AM05 run on Ti2Pb in #63 finished: density of states within about 0.4 eV of the Fermi level = 1.077 states/eV per atom
PBEsol run on Re6AlGe in #200 finished: density of states within about 0.2 eV of the Fermi level = 0.797 states/eV per atom, shear modulus (Hill average) = 75.31 GPa, Young's modulus (Hill average) = 209.0 GPa, elastic constant C11 = 507.8 GPa, elastic constant C12 = 210.9 GPa, elastic constant C44 = 46.06 GPa